zinc-blende GaP (F-43m), H on P's site, charge +2, H relaxed off the site by HSE06 (remark: rough, as an atom is too loosely held to be harmonic) → longitudinal spring constant between hydrogen and its nearest gallium atom among the neighbors of its relaxed and initial positions 8.0 eV/Å², H–Ga stretching force constant for the 2nd to 4th nearest Ga among the neighbors of H and of its initial site -0.6 eV/Å²